DFT-r2SCAN predicts that Sr2ZrTaO6 [P21/c, No. 14] has a formation energy of -3.35 eV/atom.